r²SCAN with HSE06 band edges run on Ru2Si in contact with AlGaSb2(001) (remark: this method failed a lab check: a barrier's change between two contacts on one III–V crystal; this method failed a lab check: a barrier's change between two nitrides or other such compounds on Si or Ge) finished: n-type Schottky barrier = 0.54 eV, p-type Schottky barrier = 0.31 eV
r²SCAN+rVV10 with HSE06 band edges run on R-3m PtCoO2(01-12) on F-43m GaAs(110) (remark: this method failed a lab check: a barrier's change between two metals on one substrate) finished: n-type Schottky barrier = 0.65 eV, p-type Schottky barrier = 0.65 eV